Calculated properties

monoclinic Nb₂La₂O₇ [C2/m, #12] (lattice fixed to that of La₂Ti₂O₇) was studied in PBEsol+DMFT, where its computed band gap equals 0.00 eV. Within PBEsol, rhombohedral UCsF₆ [R3̄, #148] is found to have a computed band gap of 0.82 eV.